tetragonal AuPS4 [I-4, no. 82], (100) surface, 9.8 Å thick by PBE -> surface energy -0.26 J/m²
rhombohedral ordered Cd0.8Hg0.2S [R3m, no. 160] by PBE (remark: without LO-TO splitting) -> highest zone-center phonon 280 cm⁻¹